First-principles data

Within DFT-r2SCAN, TlCuSc2S4 (Cmcm) is found to have an E_above_hull of 24 meV per atom, an E_coh of 4.75 eV per atom, a volumetric mass density of 4.92 g/cm3 and a formation energy E_f calculated with spin–orbit coupling (SOC) of -1.501 eV per atom.

K2LiCrCl6 (P-3m1) was studied in r2SCAN+U+rVV10, where its E_above_hull equals 0.0 meV per atom and its volumetric mass density equals 2.46 g/cm3.